Relaxed structures from a DFT study of Ag on Al's site in Al7BN8 (Cm)

They can include metastable forms and reference structures, such as a clean host or a free molecule. Learned potentials proposed many of the starting structures, and made any amorphous part.

A periodic cell (AgAl41B6N48, charge +3, atomic moments summing to 0.8 μB), relaxed in HSE06 with forces of up to 0.30 eV/Å left:
96
Lattice="9.7657 0 0.0055 4.8829 -9.1373 0.0027 -0.0177 0 -10.5579" pbc="T T T"
Al 10.012 -6.151 -10.464
N 8.004 -3.113 -10.544
Al 9.885 -3.089 -10.55
N 5.136 -7.7 -9.657
N 10.585 -7.677 -9.681
Al 12.451 -7.641 -9.698
Al 2.449 -1.572 -9.672
Al 7.355 -1.575 -9.665
N 10.351 -1.536 -9.65
Al 2.524 -4.611 -9.638
N 5.518 -4.592 -9.649
N 10.417 -4.579 -9.594
N 5.471 -1.597 -9.631
N 8.335 -6.092 -9.465
Al 7.342 -4.395 -9.442
Ag 7.181 -7.972 -9.304
N 8.451 -6.667 -8.296
Al 10.205 -7.512 -7.92
Al 4.946 -4.565 -7.863
Al 4.941 -1.49 -7.858
Al 9.784 -1.548 -7.886
Al 4.874 -7.604 -7.816
N 12.754 -7.465 -7.752
N 3.062 -4.699 -7.796
Al 9.846 -4.49 -7.822
N 7.886 -1.578 -7.808
N 2.983 -1.389 -7.765
N 7.909 -4.186 -7.676
N 10.363 -9.081 -7.018
Al 12.227 -9.126 -6.962
N 5.573 -6.102 -7.026
N 10.653 -5.992 -6.976
B 12.248 -6.037 -6.956
Al 2.487 -3.107 -6.96
N 5.677 -3.012 -7.013
N 10.427 -2.998 -6.971
B 7.328 -2.942 -6.956
N 0.841 -0.041 -7.007
Al 7.365 -5.798 -6.949
B 2.284 -0.445 -6.78
N 2.931 -0.075 -5.455
N 12.745 -6.083 -5.397
N 7.838 -2.993 -5.374
Al 4.866 -6.091 -5.29
N 8.006 -6.097 -5.294
Al 9.888 -6.085 -5.261
N 3.114 -3.065 -5.251
Al 4.987 -3.041 -5.263
Al 9.737 -3.031 -5.264
Al 4.857 -0.009 -5.298
N 7.975 -0.001 -5.251
Al 0.065 -0.017 -5.232
Al 7.329 -7.613 -4.483
N 5.471 -7.599 -4.39
N 10.332 -7.641 -4.375
Al 12.226 -7.643 -4.376
N 5.491 -4.597 -4.382
Al 7.363 -4.566 -4.418
Al 2.464 -4.547 -4.37
N 10.344 -4.544 -4.353
N 5.453 -1.493 -4.371
Al 2.464 -1.622 -4.324
Al 7.332 -1.48 -4.345
N 10.364 -1.547 -4.35
Al 4.906 -7.674 -2.616
Al 9.825 -7.62 -2.595
N 7.867 -7.461 -2.599
N 7.875 -4.783 -2.56
Al 9.825 -4.611 -2.581
Al 4.912 -4.547 -2.616
Al 4.935 -1.554 -2.589
Al 9.811 -1.547 -2.584
N 12.773 -7.759 -2.539
N 3.005 -4.454 -2.535
N 3.018 -1.684 -2.518
N 7.896 -1.435 -2.525
B 7.195 -6.122 -2.244
N 5.746 -6.12 -1.81
Al 2.462 -0.015 -1.757
N 5.692 -0.021 -1.781
N 10.371 -6.116 -1.687
Al 12.241 -6.11 -1.73
B 2.438 -3.08 -1.733
N 5.524 -3.072 -1.731
Al 7.35 -3.085 -1.706
N 10.57 -3.078 -1.742
B 7.318 -0.056 -1.747
N 0.644 -0.021 -1.748
N 7.843 -0.09 -0.202
N 2.985 -3.084 -0.138
N 3.227 -0.171 -0.089
Al 9.71 -0.095 -0.061
Al 5.015 -6.104 -0.028
N 12.912 -6.071 -0.024
Al 4.88 -3.076 -0.017
Al 5.125 -0.035 -0.003

A periodic cell (AgAl41B6N48, charge +2), relaxed in HSE06 with forces of up to 0.33 eV/Å left:
96
Lattice="9.7657 0 0.0055 4.8829 -9.1373 0.0027 -0.0177 0 -10.5579" pbc="T T T"
Al 5.1 -0.036 -10.554
N 8.016 -3.113 -10.541
Al 9.902 -3.077 -10.541
Al 10.052 -6.163 -10.446
Ag 7.088 -7.802 -9.665
N 10.642 -7.686 -9.673
Al 12.533 -7.629 -9.676
Al 7.362 -1.572 -9.662
Al 2.493 -1.501 -9.694
N 4.967 -7.674 -9.629
Al 2.515 -4.582 -9.637
N 5.52 -4.588 -9.645
N 10.414 -4.57 -9.586
N 5.494 -1.605 -9.616
N 10.373 -1.521 -9.649
N 8.352 -6.092 -9.473
Al 7.349 -4.4 -9.446
N 8.418 -6.697 -8.316
Al 10.177 -7.529 -7.936
Al 4.944 -4.566 -7.858
Al 4.94 -1.492 -7.856
Al 9.802 -1.543 -7.888
Al 4.891 -7.605 -7.804
N 3.061 -4.699 -7.797
Al 9.843 -4.498 -7.819
N 7.899 -1.575 -7.801
N 2.987 -1.398 -7.756
N 12.756 -7.451 -7.696
N 7.905 -4.193 -7.675
N 10.363 -9.088 -7.011
Al 12.227 -9.12 -6.955
N 5.567 -6.095 -7.01
B 12.242 -6.071 -6.951
N 10.639 -6.008 -6.978
Al 7.362 -5.82 -6.965
Al 2.488 -3.107 -6.97
N 5.679 -3.014 -7.005
N 10.425 -3.004 -6.969
B 7.329 -2.946 -6.956
N 0.845 -0.045 -6.995
B 2.289 -0.448 -6.786
N 2.935 -0.079 -5.451
N 12.737 -6.085 -5.377
N 7.838 -3 -5.371
Al 4.858 -6.093 -5.282
N 8.003 -6.106 -5.301
Al 9.886 -6.093 -5.261
N 3.111 -3.072 -5.256
Al 4.983 -3.045 -5.259
Al 9.736 -3.036 -5.264
Al 4.859 -0.014 -5.294
Al 0.064 -0.024 -5.232
N 7.972 -0.009 -5.24
Al 7.327 -7.621 -4.479
N 5.469 -7.604 -4.386
N 10.332 -7.646 -4.367
Al 12.227 -7.649 -4.364
N 5.489 -4.6 -4.375
Al 7.36 -4.576 -4.423
Al 2.459 -4.548 -4.367
N 5.454 -1.5 -4.364
N 10.337 -4.55 -4.349
Al 2.463 -1.627 -4.328
N 10.363 -1.554 -4.35
Al 7.333 -1.488 -4.338
Al 4.917 -7.683 -2.606
Al 9.819 -7.628 -2.583
N 7.863 -7.464 -2.607
N 7.869 -4.787 -2.561
Al 9.819 -4.616 -2.573
Al 4.911 -4.548 -2.608
Al 4.929 -1.553 -2.579
Al 9.82 -1.549 -2.579
N 12.784 -7.757 -2.534
N 3.006 -4.457 -2.539
N 3.015 -1.7 -2.539
N 7.906 -1.45 -2.529
B 7.192 -6.13 -2.241
N 5.742 -6.123 -1.797
N 5.711 -0.025 -1.783
N 10.364 -6.121 -1.685
Al 12.233 -6.109 -1.734
B 2.445 -3.077 -1.731
N 5.526 -3.073 -1.724
Al 7.354 -3.085 -1.699
N 10.571 -3.083 -1.741
B 7.317 -0.061 -1.737
N 0.66 -0.028 -1.741
Al 2.495 -0.043 -1.72
N 7.848 -0.105 -0.215
N 2.983 -3.073 -0.135
N 3.292 -0.159 -0.102
Al 9.711 -0.085 -0.052
Al 4.963 -6.086 -0.014
N 12.868 -6.034 -0.034
Al 4.875 -3.062 -0.008

A periodic cell (AgAl41B6N48, charge +1, atomic moments summing to 2.2 μB), relaxed in HSE06 with forces of up to 0.14 eV/Å left:
96
Lattice="9.7657 0 0.0055 4.8829 -9.1373 0.0027 -0.0177 0 -10.5579" pbc="T T T"
N 12.866 -6.084 -10.534
N 8.024 -3.026 -10.536
Al 9.899 -3.039 -10.533
Al 5.086 -0.021 -10.547
N 5.299 -7.629 -9.633
Ag 7.421 -7.588 -9.587
N 10.332 -7.585 -9.625
Al 12.261 -7.578 -9.632
Al 2.483 -4.599 -9.634
N 10.37 -4.587 -9.628
N 5.484 -4.547 -9.633
Al 7.351 -4.478 -9.628
N 5.502 -1.563 -9.623
Al 7.376 -1.556 -9.628
Al 2.471 -1.522 -9.613
N 10.368 -1.485 -9.627
Al 4.948 -4.585 -7.851
Al 9.839 -4.558 -7.851
Al 4.919 -7.613 -7.811
Al 9.912 -7.639 -7.813
N 12.774 -7.491 -7.776
N 3.033 -4.708 -7.791
N 7.924 -4.462 -7.806
N 7.922 -1.665 -7.786
Al 4.957 -1.524 -7.849
Al 9.839 -1.537 -7.844
N 3.036 -1.397 -7.778
N 7.991 -7.808 -7.493
N 5.538 -6.099 -6.991
N 10.592 -6.084 -7.001
B 12.216 -6.084 -6.98
Al 2.497 -3.058 -6.973
N 5.712 -3.054 -7.011
B 7.329 -3.025 -6.983
N 10.425 -3.048 -6.991
N 0.829 -0.005 -7.003
N 5.557 -0.028 -6.975
Al 7.389 -0.021 -6.962
Al 7.365 -6.054 -6.934
B 2.454 -0.044 -6.926
N 12.744 -6.093 -5.399
N 7.862 -3.041 -5.414
N 2.984 -0.019 -5.357
Al 4.875 -6.092 -5.268
N 3.142 -3.051 -5.256
Al 5.016 -3.049 -5.254
Al 9.763 -3.044 -5.276
Al 4.89 -0.014 -5.26
N 8.028 -6.084 -5.233
Al 9.906 -6.086 -5.242
Al 0.135 -0.005 -5.242
N 8.028 -0.002 -5.246
N 5.502 -7.588 -4.356
Al 7.379 -7.577 -4.356
N 10.38 -7.642 -4.359
Al 12.263 -7.649 -4.364
N 5.499 -4.595 -4.358
Al 7.375 -4.583 -4.377
Al 2.502 -4.537 -4.367
N 10.388 -4.535 -4.357
Al 2.494 -1.582 -4.35
N 5.506 -1.509 -4.35
Al 7.385 -1.49 -4.36
N 10.383 -1.554 -4.348
Al 4.958 -7.621 -2.582
Al 9.848 -7.6 -2.584
Al 9.855 -4.568 -2.585
Al 4.957 -4.544 -2.583
Al 4.964 -1.539 -2.577
Al 9.846 -1.512 -2.574
N 12.811 -7.746 -2.516
N 7.925 -7.47 -2.515
N 7.93 -4.663 -2.546
N 3.043 -4.434 -2.518
N 3.043 -1.665 -2.514
N 7.931 -1.378 -2.515
N 10.607 -9.134 -1.752
B 7.338 -6.05 -1.787
N 5.546 -9.13 -1.71
Al 7.375 -9.133 -1.742
B 12.224 -9.133 -1.737
N 5.713 -6.082 -1.745
N 10.442 -6.088 -1.734
Al 12.276 -6.09 -1.713
B 2.462 -3.048 -1.717
N 5.553 -3.044 -1.707
Al 7.391 -3.023 -1.701
N 10.603 -3.042 -1.729
N 7.929 -5.873 -0.313
N 2.984 -3.054 -0.117
N 3.23 -0.159 -0.068
N 7.836 -0.001 -0.12
Al 4.987 -6.058 -0.005
Al 9.825 -6.07 -0.017
Al 4.883 -3.044 0.003
Al 9.731 -0.026 -0.014

A periodic cell (AgAl41B6N48, atomic moments summing to 1.5 μB), relaxed in HSE06:
96
Lattice="9.7657 0 0.0055 4.8829 -9.1373 0.0027 -0.0177 0 -10.5579" pbc="T T T"
N 12.879 -6.082 -10.54
N 8.019 -3.022 -10.543
Al 9.893 -3.045 -10.534
Al 5.071 -0.008 -10.545
Al 7.366 -4.516 -9.672
N 5.3 -7.631 -9.633
N 10.348 -7.58 -9.626
Al 12.264 -7.573 -9.635
Al 2.482 -4.602 -9.641
N 10.367 -4.598 -9.637
N 5.485 -4.541 -9.642
N 5.503 -1.556 -9.629
Al 7.376 -1.557 -9.638
Al 2.474 -1.495 -9.606
N 10.368 -1.491 -9.629
Ag 7.476 -7.482 -9.538
Al 4.956 -4.597 -7.861
Al 9.831 -4.576 -7.86
Al 4.954 -1.531 -7.853
Al 9.851 -7.659 -7.815
Al 4.938 -7.624 -7.818
N 12.781 -7.496 -7.777
N 3.033 -4.72 -7.797
N 7.915 -4.471 -7.816
N 7.922 -1.669 -7.797
Al 9.84 -1.544 -7.844
N 3.04 -1.423 -7.776
N 7.962 -7.848 -7.529
N 5.542 -6.105 -6.993
Al 7.379 -6.113 -6.959
N 10.589 -6.103 -7.011
B 12.216 -6.105 -6.99
Al 2.498 -3.07 -6.976
N 5.711 -3.062 -7.019
N 10.424 -3.064 -6.997
B 7.333 -3.049 -7
N 0.823 -0.019 -6.994
N 5.557 -0.038 -6.978
Al 7.387 -0.025 -6.969
B 2.47 -0.02 -6.915
N 12.742 -6.102 -5.399
N 7.858 -3.047 -5.427
Al 4.875 -6.099 -5.277
Al 9.894 -6.098 -5.255
N 3.135 -3.06 -5.253
Al 5.01 -3.052 -5.263
Al 9.758 -3.058 -5.283
N 2.972 -0.048 -5.332
Al 4.872 -0.02 -5.267
N 8.019 -6.086 -5.241
Al 0.132 -0.015 -5.245
N 8.023 -0.01 -5.248
N 10.379 -7.65 -4.365
Al 12.259 -7.657 -4.367
N 5.497 -7.595 -4.361
Al 7.38 -7.588 -4.366
N 5.488 -4.597 -4.368
Al 7.367 -4.588 -4.394
Al 2.497 -4.548 -4.368
N 10.386 -4.549 -4.365
N 5.501 -1.514 -4.352
Al 7.38 -1.498 -4.366
Al 2.486 -1.59 -4.342
N 10.37 -1.569 -4.348
Al 4.96 -7.616 -2.585
Al 9.841 -7.601 -2.589
N 7.922 -4.649 -2.583
Al 9.841 -4.571 -2.592
Al 4.955 -4.543 -2.59
Al 4.957 -1.535 -2.576
Al 9.84 -1.514 -2.573
N 12.809 -7.744 -2.521
N 7.926 -7.471 -2.536
N 3.041 -4.432 -2.52
N 3.036 -1.664 -2.506
N 7.925 -1.381 -2.519
N 10.608 -9.132 -1.751
N 5.706 -6.074 -1.762
B 7.353 -6.026 -1.777
N 5.544 -9.131 -1.718
Al 7.377 -9.112 -1.73
B 12.227 -9.134 -1.735
N 10.442 -6.089 -1.74
Al 12.275 -6.088 -1.712
B 2.459 -3.039 -1.713
N 5.548 -3.04 -1.711
Al 7.39 -3.033 -1.71
N 10.598 -3.044 -1.731
N 7.901 -5.914 -0.328
N 2.98 -3.046 -0.115
N 3.221 -0.135 -0.059
N 7.845 0.001 -0.127
Al 5.014 -6.065 -0.01
Al 9.774 -6.076 -0.033
Al 4.88 -3.04 0.002
Al 9.747 -0.021 -0.012

A periodic cell (AgAl41B6N48, charge -2), relaxed in HSE06:
96
Lattice="9.7657 0 0.0055 4.8829 -9.1373 0.0027 -0.0177 0 -10.5579" pbc="T T T"
Al 4.856 -3.042 -10.55
Al 4.978 -6.097 -10.54
Al 9.887 -3.056 -10.529
N 8.015 -3.02 -10.535
Al 5.034 0 -10.534
Al 2.466 -4.6 -9.651
Al 7.379 -4.552 -9.679
Al 2.507 -1.454 -9.652
N 5.094 -7.657 -9.627
N 10.452 -7.598 -9.629
Al 12.38 -7.583 -9.644
N 10.356 -4.605 -9.629
N 5.486 -4.546 -9.644
N 5.513 -1.566 -9.624
Al 7.374 -1.553 -9.65
N 10.384 -1.505 -9.638
Ag 7.384 -7.439 -9.512
Al 9.844 -7.66 -7.853
Al 4.959 -4.598 -7.867
Al 9.827 -4.569 -7.858
Al 4.956 -1.528 -7.86
Al 9.86 -1.527 -7.86
Al 4.932 -7.613 -7.837
N 3.035 -4.713 -7.802
N 7.913 -4.432 -7.795
N 7.938 -1.646 -7.805
N 3.048 -1.422 -7.787
N 12.769 -7.474 -7.723
N 8.011 -7.827 -7.466
N 5.542 -6.098 -6.985
Al 7.39 -6.131 -6.987
N 10.581 -6.095 -7.008
B 12.205 -6.121 -6.989
Al 2.503 -3.06 -6.994
N 5.711 -3.06 -7.018
B 7.347 -3.06 -7.013
N 10.426 -3.054 -6.997
N 0.832 -0.005 -6.993
N 5.563 -0.041 -6.979
Al 7.387 -0.011 -6.968
B 7.373 -9.119 -6.922
N 12.741 -6.098 -5.384
N 7.858 -3.039 -5.428
Al 4.875 -6.098 -5.277
Al 9.876 -6.101 -5.261
N 3.129 -3.063 -5.264
Al 9.756 -3.058 -5.286
Al 5.004 -3.049 -5.267
N 2.971 -0.053 -5.31
Al 4.865 -0.015 -5.277
N 8.005 -6.07 -5.237
Al 0.137 -0.011 -5.25
N 8.024 -0.01 -5.241
Al 12.26 -7.654 -4.359
N 5.497 -7.593 -4.358
Al 7.384 -7.583 -4.36
N 10.378 -7.649 -4.367
N 5.482 -4.591 -4.364
Al 7.362 -4.579 -4.395
Al 2.494 -4.548 -4.369
N 10.382 -4.55 -4.366
N 10.366 -1.571 -4.352
N 5.496 -1.513 -4.352
Al 7.376 -1.499 -4.365
Al 2.484 -1.593 -4.34
Al 4.973 -7.621 -2.572
Al 9.836 -7.61 -2.583
Al 4.956 -4.554 -2.577
N 7.918 -4.629 -2.6
Al 9.828 -4.583 -2.585
Al 4.941 -1.534 -2.567
Al 9.844 -1.519 -2.571
N 12.82 -7.742 -2.526
N 7.928 -7.477 -2.54
N 3.041 -4.44 -2.534
N 3.025 -1.688 -2.528
N 7.928 -1.398 -2.531
N 5.729 -0.003 -1.76
Al 7.404 -9.125 -1.682
N 5.71 -6.078 -1.746
N 10.438 -6.098 -1.744
Al 12.266 -6.09 -1.716
B 7.366 -6.026 -1.74
N 10.593 -3.056 -1.732
B 2.462 -3.044 -1.714
N 5.545 -3.043 -1.71
Al 7.39 -3.039 -1.701
N 0.674 -0.006 -1.728
B 7.339 -0.017 -1.722
N 7.947 -5.856 -0.344
N 7.848 -0.037 -0.174
N 2.976 -3.064 -0.123
N 3.248 -0.134 -0.067
Al 9.765 -6.12 -0.008
N 12.875 -6.046 -0.007
Al 9.751 -0.024 -0.011

A periodic cell (AgAl41B6N48, charge -3, atomic moments summing to 0.4 μB), relaxed in HSE06:
96
Lattice="9.7657 0 0.0055 4.8829 -9.1373 0.0027 -0.0177 0 -10.5579" pbc="T T T"
N 7.998 -3.022 -10.532
Al 9.871 -3.045 -10.534
Al 5.014 -0.004 -10.539
Al 12.369 -7.581 -9.684
Al 2.465 -4.594 -9.69
Al 7.375 -4.559 -9.682
N 5.101 -7.65 -9.636
N 10.442 -7.598 -9.646
N 10.354 -4.596 -9.643
N 5.484 -4.548 -9.65
N 5.498 -1.567 -9.623
Al 7.361 -1.557 -9.641
N 10.371 -1.498 -9.635
Al 2.496 -1.443 -9.644
Ag 7.383 -7.416 -9.51
Al 9.833 -7.657 -7.869
N 3.03 -4.698 -7.851
Al 4.95 -4.6 -7.874
Al 9.822 -4.568 -7.872
Al 4.945 -1.527 -7.859
Al 9.851 -1.525 -7.858
Al 4.922 -7.606 -7.846
N 12.757 -7.482 -7.774
N 7.907 -4.428 -7.797
N 7.928 -1.646 -7.797
N 3.038 -1.417 -7.775
N 8.002 -7.826 -7.468
Al 12.265 -9.132 -6.965
N 5.531 -6.097 -6.979
Al 7.38 -6.13 -6.984
N 10.56 -6.096 -7.036
B 12.201 -6.126 -7.033
Al 2.5 -3.072 -6.994
N 5.703 -3.059 -7.021
B 7.344 -3.054 -7.011
N 10.422 -3.055 -7.004
N 0.821 -0.003 -6.997
N 5.557 -0.036 -6.987
B 7.373 -9.122 -6.918
N 12.717 -6.096 -5.518
N 7.86 -3.033 -5.431
Al 4.84 -6.095 -5.256
Al 9.887 -6.098 -5.271
N 3.12 -3.085 -5.257
Al 9.763 -3.061 -5.286
Al 4.994 -3.047 -5.269
N 2.973 -0.056 -5.317
Al 0.127 -0.007 -5.253
Al 4.872 -0.007 -5.278
N 12.897 -9.12 -5.234
N 8.008 -6.068 -5.24
N 5.502 -7.6 -4.366
Al 7.384 -7.583 -4.361
N 10.386 -7.644 -4.374
N 5.487 -4.579 -4.373
Al 7.362 -4.576 -4.396
N 10.391 -4.551 -4.371
N 10.361 -1.568 -4.357
N 5.492 -1.51 -4.357
Al 7.374 -1.485 -4.365
Al 12.289 -7.585 -4.325
Al 2.523 -4.612 -4.334
Al 2.481 -1.601 -4.341
Al 4.923 -7.594 -2.588
Al 9.852 -7.611 -2.587
Al 4.906 -4.578 -2.593
N 7.926 -4.638 -2.603
Al 9.843 -4.575 -2.59
Al 4.93 -1.541 -2.569
Al 9.83 -1.505 -2.573
N 12.783 -7.873 -2.465
N 7.939 -7.467 -2.543
N 3.006 -4.301 -2.473
N 3.017 -1.637 -2.529
N 7.919 -1.436 -2.535
N 10.457 -6.094 -1.76
Al 12.305 -6.085 -1.821
N 5.708 -0.022 -1.753
N 5.543 -9.122 -1.734
Al 7.392 -9.098 -1.683
N 5.727 -6.076 -1.744
B 7.375 -6.021 -1.749
N 5.533 -3.058 -1.719
Al 7.378 -3.058 -1.706
B 2.457 -3.005 -1.709
N 10.571 -3.03 -1.728
B 7.332 -0.04 -1.716
N 7.962 -5.851 -0.35
N 7.84 -0.059 -0.154
N 12.868 -6.044 -0.059
N 2.968 -3.031 -0.105
N 3.225 -0.117 -0.058
Al 4.988 -6.095 0.002
Al 9.782 -6.112 -0.03
Al 4.865 -3.042 0
Al 9.742 -0.017 -0.019

A periodic cell (AgAl41B6N48, charge -1, atomic moments summing to 0.8 μB), relaxed in HSE06 with forces of up to 0.12 eV/Å left:
96
Lattice="9.7657 0 0.0055 4.8829 -9.1373 0.0027 -0.0177 0 -10.5579" pbc="T T T"
Al 4.857 -3.03 -10.552
Al 4.983 -6.07 -10.55
N 12.863 -6.073 -10.547
N 8.022 -3.021 -10.539
Al 9.896 -3.044 -10.531
Al 5.03 -0.014 -10.54
Al 2.473 -4.598 -9.65
Al 7.363 -4.525 -9.672
N 5.263 -7.613 -9.617
N 10.382 -7.586 -9.625
Al 12.292 -7.577 -9.637
N 10.359 -4.602 -9.636
N 5.48 -4.534 -9.641
N 5.525 -1.56 -9.622
Al 2.509 -1.465 -9.649
Al 7.388 -1.549 -9.643
N 10.385 -1.493 -9.636
Ag 7.459 -7.454 -9.525
Al 4.955 -4.594 -7.862
Al 9.828 -4.577 -7.861
Al 4.954 -1.53 -7.86
Al 9.857 -1.538 -7.857
Al 9.843 -7.664 -7.829
Al 4.935 -7.613 -7.825
N 12.772 -7.485 -7.756
N 3.033 -4.721 -7.804
N 7.913 -4.456 -7.804
N 7.936 -1.657 -7.798
N 3.045 -1.428 -7.785
N 7.964 -7.841 -7.508
N 5.534 -6.098 -6.982
Al 7.374 -6.122 -6.969
N 10.58 -6.105 -7.007
B 12.207 -6.119 -6.991
Al 2.5 -3.068 -6.993
N 5.711 -3.06 -7.015
B 7.336 -3.055 -7.003
N 10.423 -3.064 -6.999
N 0.82 -0.014 -6.993
N 5.557 -0.039 -6.977
Al 7.386 -0.021 -6.97
B 2.475 -0.005 -6.92
N 12.739 -6.104 -5.391
N 7.858 -3.044 -5.424
Al 4.873 -6.097 -5.27
Al 9.884 -6.103 -5.254
N 3.131 -3.066 -5.266
Al 9.758 -3.062 -5.286
Al 5.006 -3.049 -5.264
N 2.971 -0.055 -5.328
Al 4.869 -0.02 -5.269
N 8.01 -6.081 -5.239
Al 0.132 -0.013 -5.246
N 8.022 -0.01 -5.246
N 10.378 -7.652 -4.363
Al 12.259 -7.658 -4.359
N 5.498 -7.595 -4.36
Al 7.383 -7.592 -4.362
N 5.486 -4.592 -4.363
Al 7.365 -4.585 -4.392
N 10.383 -4.552 -4.365
Al 2.495 -4.549 -4.37
N 10.364 -1.572 -4.353
Al 7.378 -1.497 -4.36
Al 2.482 -1.597 -4.345
N 5.499 -1.513 -4.349
Al 4.973 -7.619 -2.577
Al 9.838 -7.609 -2.582
N 7.921 -4.644 -2.587
Al 9.837 -4.577 -2.588
Al 4.954 -4.545 -2.582
Al 4.947 -1.53 -2.568
Al 9.849 -1.511 -2.569
N 12.821 -7.74 -2.523
N 7.928 -7.476 -2.542
N 3.042 -4.442 -2.529
N 3.029 -1.682 -2.531
N 7.933 -1.389 -2.521
N 5.703 -6.073 -1.753
B 7.353 -6.026 -1.761
N 5.558 -9.133 -1.717
Al 7.405 -9.128 -1.691
N 10.622 -9.134 -1.748
N 10.438 -6.093 -1.739
Al 12.272 -6.09 -1.714
B 2.461 -3.04 -1.719
N 5.547 -3.038 -1.71
Al 7.391 -3.033 -1.704
N 10.594 -3.05 -1.734
B 7.347 -0.001 -1.726
N 7.902 -5.889 -0.332
N 2.977 -3.066 -0.125
N 3.249 -0.142 -0.07
N 7.865 -0.003 -0.141
Al 9.767 -6.094 -0.024
Al 0.009 -0.002 -0.005

A periodic cell (AgAl41B6N48, charge +4), relaxed in HSE06 with forces of up to 0.14 eV/Å left:
96
Lattice="9.7657 0 0.0055 4.8829 -9.1373 0.0027 -0.0177 0 -10.5579" pbc="T T T"
Al 10.097 -6.131 -10.464
N 7.999 -3.107 -10.526
Al 9.885 -3.077 -10.54
Ag 7.2 -7.525 -10.164
N 5.212 -7.688 -9.689
N 10.548 -7.679 -9.662
Al 12.413 -7.652 -9.681
Al 7.351 -1.558 -9.651
Al 2.52 -4.582 -9.615
N 5.494 -4.578 -9.642
N 10.407 -4.574 -9.582
N 5.462 -1.584 -9.623
Al 2.433 -1.521 -9.623
N 10.34 -1.52 -9.636
Al 7.301 -4.332 -9.404
N 8.317 -6.133 -9.334
N 8.445 -6.69 -8.228
Al 10.23 -7.546 -7.887
Al 9.785 -1.553 -7.868
Al 4.951 -7.639 -7.826
N 12.794 -7.49 -7.777
N 3.057 -4.708 -7.786
Al 4.934 -4.574 -7.845
Al 9.857 -4.493 -7.803
N 7.887 -1.601 -7.798
Al 4.938 -1.499 -7.844
N 2.987 -1.397 -7.751
N 7.92 -4.202 -7.659
N 10.387 -9.104 -7.001
N 5.579 -6.114 -7.029
N 10.656 -6.008 -6.973
B 12.263 -6.04 -6.955
Al 2.492 -3.106 -6.95
N 5.683 -3.026 -7.011
N 10.433 -3.004 -6.962
N 0.85 -0.052 -7
Al 7.369 -0.008 -6.956
Al 7.35 -5.787 -6.896
B 7.332 -2.943 -6.944
B 2.292 -0.446 -6.78
N 12.747 -6.096 -5.404
N 7.841 -3.003 -5.366
N 2.939 -0.081 -5.449
Al 4.868 -6.105 -5.288
N 8.013 -6.099 -5.265
Al 4.993 -3.049 -5.258
Al 9.741 -3.04 -5.256
Al 4.863 -0.021 -5.287
Al 9.893 -6.094 -5.247
N 3.124 -3.079 -5.248
Al 0.074 -0.028 -5.231
N 7.986 -0.011 -5.243
Al 7.33 -7.624 -4.48
N 10.336 -7.651 -4.367
Al 12.228 -7.655 -4.378
N 5.475 -7.608 -4.383
Al 2.467 -4.555 -4.369
N 5.492 -4.61 -4.379
Al 7.363 -4.568 -4.398
N 5.46 -1.503 -4.363
N 10.348 -4.553 -4.345
Al 2.466 -1.637 -4.335
N 10.367 -1.558 -4.345
Al 7.336 -1.485 -4.339
Al 4.904 -7.69 -2.619
Al 9.823 -7.63 -2.592
N 7.863 -7.474 -2.581
Al 9.824 -4.614 -2.575
Al 4.907 -4.54 -2.621
Al 4.942 -1.564 -2.589
Al 9.8 -1.562 -2.588
N 12.77 -7.768 -2.531
N 7.872 -4.789 -2.542
N 3.004 -4.464 -2.523
N 3.024 -1.718 -2.53
N 7.888 -1.439 -2.511
B 7.193 -6.122 -2.243
N 5.739 -6.125 -1.798
Al 2.456 -0.082 -1.799
N 0.639 -0.039 -1.753
N 5.688 -0.025 -1.769
N 10.37 -6.124 -1.686
Al 12.24 -6.118 -1.743
B 2.431 -3.083 -1.73
N 5.521 -3.078 -1.718
Al 7.345 -3.087 -1.691
N 10.565 -3.084 -1.734
B 7.314 -0.056 -1.747
N 7.841 -0.075 -0.185
N 2.969 -3.056 -0.12
N 3.18 -0.154 -0.089
Al 9.701 -0.108 -0.071
N 12.868 -6.073 -0.005
Al 4.947 -6.05 -0.044
Al 4.859 -3.051 -0.013
Al 5.102 -0.035 -0.002
